Compound	Space group	Case	Functional	Remark	Defect–dislocation interaction energy at defect charge q = +1, with attraction counted as positive [eV]
Ge	Fd-3m	P on Ge's site at the Lomer edge dislocation, Burgers vector 1/2⟨110⟩, line along ⟨110⟩, glide plane (001), core structure: 5/7 ring, one defect per 16.1 Å of line	dielectric-dependent r2SCAN hybrid on r2SCAN geometries	the same calculation in r2SCAN missed its lab check in Si; an electronic state is unsure; the crystal between the cell's cores is strongly sheared	0.77